Simulation summary

## surface reaction Ni(TMEDA)Cl2(ads) + AlCl3(ads) → Ni(TMEDA)Cl(ads) + AlCl4(ads) on NiAl(110) with Al/Ni termination, tmeda: tetramethylethylenediamine
harmonic transition-state theory on optB88-vdW//rev-vdW-DF2 results
remark: the same calculation in rev-vdW-DF2 missed its lab check on barriers; the path may rise further; a lower minimum lies just before the saddle; only an estimate, as no saddle converged; further bonds break past the saddle
log10 of the forward rate constant in s⁻¹ (200 °C, per site at unit coverages): 7.8
log10 of the forward rate constant in s⁻¹ (300 °C, per site at unit coverages): 8.5
log10 of the forward rate constant in s⁻¹ (400 °C, per site at unit coverages): 9.0

## the aqueous conversion of [Co(C2H4O7P2)(H2O)3]⁻ (octahedral, quintet, ligand bound by 1 alcohol O and 2 phosphoryl O, protonated at phosphoryl O) to [Co(C2H5O7P2)(OH)(H2O)3]⁻ (octahedral, singlet, ligand bound by 2 phosphoryl O, protonated at alcohol O and phosphoryl O), balanced by liquid water; ligand, in any protonation state: 1-hydroxyethane-1,1-diphosphonate
ωB97M-V/SMD//B3LYP-D4 with no outer waters results
remark: not checked against measurements; a ligand is largely a radical, so the oxidation state is only formal
standard Gibbs energy change at 25 °C: 33.4 kJ/mol

## gas-phase reaction WF6 + cyclo[OSiH2OSiH2] → W(OSiH2OSiH2F)F5, second reactant: a molecular model of a siloxane ring of two Si; surface modeled: silica
PBE0-D3(BJ)//ωB97X-D3(BJ) results
remark: not checked against measurements
activation enthalpy at 298 K (from separated reactants, singlet path): 0.7 kJ/mol

## Si(110) surface with Cl termination, neutral P atom on Si's site, periodic surface cell, 1.25 nm²
r²SCAN+rVV10 results
remark: includes the strain of a crowded layer
mean length of the P atom's bonds to the host (in the top atomic layer): 2.31 Å
mean length of the P atom's bonds to the host (in the second atomic layer): 2.32 Å
mean length of the P atom's bonds to the host (in the third atomic layer): 2.34 Å
mean length of the P atom's bonds to the host (in the fourth atomic layer): 2.35 Å
mean length of the P atom's bonds to the host (in the sixth atomic layer): 2.35 Å
mean length of the P atom's bonds to the host (in the top atomic layer, without that site's Cl): 2.26 Å

## Al3Sc (Pm-3m), slip by 1/2[110] on (001), between atomic planes 2.04 Å apart
RPBE on r²SCAN geometries results
remark: not checked against measurements
unstable stacking fault energy (relaxed only along the normal): 935 mJ/m²
fault energy after the whole slip (relaxed only along the normal): 280 mJ/m²

## Rh substituting for one Mo atom at a depth of 1.1 Å in Si-terminated tetragonal MoSi2(112)
rev-vdW-DF2 results
remark: this method missed its lab check on pure metals
substitution energy (Rh taken from solid Rh, Mo returned to solid Mo): -0.28 eV
segregation energy (from the like site 5.0 Å deep, negative if this site is favored): -0.74 eV

## (010) surface of β-Ga2O3, hydroxylated with 5.8 terminal and 5.8 bridging OH groups per nm², following replacement of 5.8 of these groups per nm² with fluorine atoms, 1.37 nm^2 surface supercell
HSE06//r²SCAN+rVV10 results
highest occupied level of the slab's upper half (relative to vacuum): -9.23 eV
lowest unoccupied level of the slab's upper half (relative to vacuum): -4.54 eV

## substrate-free 1L h-BN with one adsorbed Ru atom
rev-vdW-DF2 results
remark: the conduction band edge is a weakly bound state; such values missed their lab check
transition level below conduction band (+1/0): 4.18 eV
transition level below conduction band (0/-1): 0.52 eV

## gas-phase EI fragmentation pathway TiCl(NH3) + e⁻ → [TiCl]⁺ + NH3 + 2e⁻
ωB97M-V//ωB97X-D3(BJ) results
remark: not checked against measurements; a ground state's spin is unsure
thermochemical threshold energy at 0 K: 7.94 eV

## surface reaction CCHCC_ads → CHC_ads + C2_ads over Co(0001)
optB88-vdW//rev-vdW-DF2 results
remark: the same calculation in rev-vdW-DF2 missed its lab check
activation barrier from the adsorbed reactant: 1.20 eV

## 2×1-reconstructed Si(100) with both atoms of each dimer terminated by one H apiece, reaction HfCpCl3 → Hf(C5H5)Cl2* + Cl* (opening one of the surface's Si-Si bonds; HfCpCl3 = trichloro(cyclopentadienyl)hafnium), 1.18 nm² supercell, gas pressure 10 Pa
transition-state theory on rev-vdW-DF2//r²SCAN+rVV10 results
remark: this method missed its lab check on sticking probabilities; with estimated vibrations
log10 of the rate constant of the reaction from the adsorbed state in s⁻¹ (250 °C): -4.1

## cyclo[C(CH3)CH2CH2CH2CHCH](ads) on Mo(110)
rev-vdW-DF2 results
remark: this method missed its lab check
formation energy (against CH4(g) and H2(g)): 4.31 eV

## GaSb (F-43m), intrinsic-type stacking fault on the (111) plane, hole concentration 2×10²⁰ cm⁻³
r²SCAN results
expansion normal to the fault: 0.056 Å

## the reaction Si2H6* + Cl* → SiH3SiH2* + HCl* on Si-terminated PtSi(011) (axes b < a < c)
RPBE//rev-vdW-DF2 results
remark: not checked against measurements
reaction energy (each species adsorbed separately): 0.57 eV

## isolated neutral N–Xe diatomic system, lowest state found, V(r)/(Z_1Z_2e²/4πε_0r)
scalar-relativistic r²SCAN results
remark: not checked against measurements
screening function (1.1 Å apart): 0.00944
screening function (1.2 Å apart): 0.00644
screening function (1.3 Å apart): 0.00436
screening function (1.4 Å apart): 0.00296
screening function (1.5 Å apart): 0.00204
screening function (1.6 Å apart): 0.00145

## polar orthorhombic ZrO2 whose cation sites are 3.12% La and 3.12% Gd, with 1.56% of the O sites vacant to compensate, zero pressure, one Zr30LaGdO63 SQS
r²SCAN results
remark: not checked against measurements
lattice constant a: 5.306 Å
lattice constant b: 5.091 Å
lattice constant c: 5.133 Å

## Ta(110) with 3.3×10¹⁴ F/cm² on its terrace, etch step *TaOF2 + *F → TaOF3(g) (the Ta is an adatom, and takes F from the terrace), 1.23 nm^2 surface supercell
transition-state theory on rev-vdW-DF2//r²SCAN+rVV10 results
remark: not checked against measurements; its electronic state is in doubt; the products lie above the transition state
log10 of the rate constant of crossing the barrier in s⁻¹ (25 °C): 0.6
log10 of the rate constant of crossing the barrier in s⁻¹ (250 °C): 5.9
log10 of the rate constant of crossing the barrier in s⁻¹ (600 °C): 8.8

## gas-phase ion-pair formation e⁻ + ZrEtCl2 → ZrEtCl⁺ + Cl⁻ + e⁻
B2GP-PLYP-D3(BJ)//ωB97X-D3(BJ) results
remark: not checked against measurements
thermochemical threshold energy at 0 K: 8.20 eV

## CoSi2, (553) facet, CaF2 type, unreconstructed, vicinal of (111), intact Si-Co-Si terrace layer, 3rd lowest-energy edge (PBEsol, midpoint μ), min. CN = 4 at Co, ΔN_Si = −1 per period vs. bulk + terraces
RPBE on rescaled PBEsol geometries results
remark: not checked against measurements
work function: 4.63 eV

## the reaction Ta(CH3)2* → Ta(CH3)* + CH3* on N-terminated ε-TaN(10-11)
harmonic transition-state theory on optB88-vdW//rev-vdW-DF2 results
remark: the same calculation in rev-vdW-DF2 missed its lab check on barriers
log10 of the forward rate constant in s⁻¹ (200 °C): 6.6
log10 of the forward rate constant in s⁻¹ (300 °C): 7.8
log10 of the forward rate constant in s⁻¹ (400 °C): 8.7
log10 of the backward rate constant in s⁻¹ (300 °C, per site at unit coverages): 7.0

## protonolysis reaction Zn(CH3)2(g) + HCl(g) → Zn(CH3)Cl(g) + CH4(g)
transition-state theory with Eckart tunneling on ωB97M-V//ωB97X-D3(BJ) results
remark: this method missed its lab check on rates
log10 of the reaction probability per collision (100 °C, high-pressure limit): -7.9
log10 of the reaction probability per collision (200 °C, high-pressure limit): -6.9
log10 of the reaction probability per collision (300 °C, high-pressure limit): -6.3
log10 of the reaction probability per collision (400 °C, high-pressure limit): -5.8

## wurtzite Al0.75Sc0.25N with 12.5% Zn on the cation sublattice compensated by V_N on 4.17% of N sites, zero pressure, one Al30Sc12Zn6N46 SQS
PBEsol results
static permittivity perpendicular to c (at fixed strain): 10.20
static permittivity along c (at fixed strain): 14.88

## surface reaction SiH2N(CH3)2_ads → N(CH3)2_ads + SiH2_ads on TaSi2(10-12), Si termination
r²SCAN+rVV10//rev-vdW-DF2 results
remark: not checked against measurements
reaction energy (each species adsorbed separately): -0.15 eV

## amorphous In-Ga oxide (In:Ga = 1:2), metal atom (of those within 4 Å) whose 1s level changes most at an O vacancy (charge +2)
LAK ΔSCF on r²SCAN geometries results
remark: not checked against measurements; a learned potential made the glass; without the cell's charged background, about 0.2 eV higher per unit of positive charge; some sites include a lasting rearrangement of the glass
core-level Ga 2p binding-energy shift (relative to its element's mean in the defect-free film, mean over 6 sites where that is Ga): 0.39 eV
core-level Ga 2p binding-energy shift (relative to its element's mean in the defect-free film, lowest of 6 sites where that is Ga): -0.43 eV
core-level Ga 2p binding-energy shift (relative to its element's mean in the defect-free film, highest of 6 sites where that is Ga): 1.00 eV

## gaseous Ru(dmpd)2, dmpd: 2,4-dimethylpentadienyl
PBE0-D3(BJ) results
dipole moment: 1.92 D
HOMO energy: -5.81 eV
theoretical HOMO-LUMO gap: 5.53 eV
zero-point energy: 847.9 kJ/mol
standard entropy at 298 K: 517 J/(mol K)
harmonic wavenumber of the strongest infrared band: 3043 cm-1

## the reaction SiFCH3* → CH3* + SiF* on Ni-terminated δ-Ni2Si(100) (axes b < a < c)
harmonic transition-state theory on RPBE//rev-vdW-DF2 results
log10 of the forward rate constant in s⁻¹ (200 °C): 7.1
log10 of the forward rate constant in s⁻¹ (300 °C): 8.2
log10 of the forward rate constant in s⁻¹ (400 °C): 8.9
log10 of the backward rate constant in s⁻¹ (300 °C, per site at unit coverages): 8.7

## reaction of adsorbed NH3 with adsorbed Cl to form adsorbed NH2 and adsorbed HCl on the Si-terminated (10-12) facet of NbSi2
rev-vdW-DF2 results
remark: this method missed its lab check
activation barrier from the separately adsorbed reactants: 1.38 eV

## low-density a-InGaZnO4 (ρ = 5.53 g/cm³), O atom (bonded to 1 Ga and 2 Zn; 2.54 Å from the defect) at an O vacancy holding one H (charge -1; as H on metal; the missing O was bonded to 1 Ga and 2 Zn; nearest metals Zn at 1.8 Å, Zn at 2.5 Å, Ga at 2.7 Å, Zn at 3.4 Å and Ga at 3.8 Å)
r²SCAN results
remark: such values missed their lab check; a learned potential made the glass; metals trap two of the electrons, and in HSE06 such forms are almost never as stable as charge +1
quadrupole coupling C_Q of ¹⁷O: 4.43 MHz
field-gradient asymmetry η: 0.06

## amorphous In2O3, O atom (bonded to 4 In; 3.79 Å from the defect) (the lower in shift of 2 such) at an O vacancy holding two H (charge 0; as two H on metals; the missing O was bonded to 4 In; nearest metals In at 2.0 Å, In at 2.2 Å, In at 2.3 Å, In at 2.6 Å and In at 3.7 Å)
r²SCAN results
remark: not checked against measurements; a learned potential made the glass; with the core hole its sign may differ
initial-state O 1s binding-energy shift (relative to its element's mean in the defect-free film): 0.16 eV
initial-state O 1s binding-energy shift (relative to the same atom without the defect): 0.03 eV

## (O2)_i in amorphous In–Ga–Zn–O (In:Ga:Zn = 3:1:2), cavity-adjacent position occupied in the 0 charge state by spin-triplet O2, both O atoms uncoordinated by metal
r²SCAN results
remark: a learned potential made the glass; not checked against measurements, and a related check on crystals missed; one site in one model; in a larger cell the conduction band may take its electrons
effective correlation energy U: 0.41 eV

## a free-standing (011) film of 8 cation layers cut from polar orthorhombic (Pca21) HfO2, polar axis c, with 3 HCl taken up on each face per 37 Å² cell
r²SCAN+rVV10 results
remark: not checked against measurements; it may have no barrier to the lower form; only metastable
change from the bulk in the spacing between cation layers 7 and 8 (counted from the polarization's positive face): 0.4 %

## CH3C(C)NCCH on the mixed cobalt/silicon-terminated CoSi (100) surface
rev-vdW-DF2 results
net Bader charge on the adsorbate: -2.25 e
work function change on adsorption (one adsorbate per 1.17 nm²): -0.33 eV
highest harmonic wavenumber of the adsorbate: 3045 cm-1